First-principles data

| Crystal | Space group | System | Functional | Result |
|---|---|---|---|---|
| TlAlPAs | Pmm2 | - | PET-OMat-S (machine-learned potential) | lowest q = 0 optical phonon frequency ν_opt (minus sign if imaginary) 58.76 cm^-1 |
| KH₂PO₃Te | Cm | - | PBEsol | lowest q = 0 optical phonon frequency ν_opt (minus sign if imaginary) 69.25 cm^-1; ⟨ε∞⟩ 3.347; direction-averaged n(0) 1.829 |
| rock-salt ScS | - | ε_biax = -0.75% in the (110) plane | PBEsol | lowest q = 0 optical phonon frequency ν_opt (minus sign if imaginary) 325.4 cm^-1 |
| Li2SnN2 | P-3m1 | +2.25% shear strain between [0001] and [1-100] | r2SCAN+rVV10 | lowest q = 0 optical phonon frequency ν_opt (minus sign if imaginary) 259.8 cm^-1 |
| BAs | - | isolated sheet | RPBE | lowest q = 0 optical phonon frequency ν_opt (minus sign if imaginary) 166.6 cm^-1 |
| NaCl-type YSe | - | under biaxial strain of +2.4% in the (001) plane, other dimensions fixed | PBEsol | lowest q = 0 optical phonon frequency ν_opt (minus sign if imaginary) 183.4 cm^-1 |
| Pt₅InAl | P4/mmm | - | PET-OMat-S (machine-learned potential) | lowest q = 0 optical phonon frequency ν_opt (minus sign if imaginary) 59.82 cm^-1 |
| CaPt₃O₆ | Cmmm | - | MACE-MPA-0 (machine-learned potential) | lowest q = 0 optical phonon frequency ν_opt (minus sign if imaginary) 106.1 cm^-1 |